Computed values

| Compound | Space group | Theory | Average DOS within approximately ±0.2 eV of the Fermi level [states/eV per atom] | Average v_F [10⁵ m/s] | Spin polarization P close to the Fermi level [%] | max. atomic spin moment m_s [μ_B] |
|---|---|---|---|---|---|---|
| cubic FeCoNi₂ | F-43m | revPBE | 1.125 | 2.235 | -71.02 | 2.772 |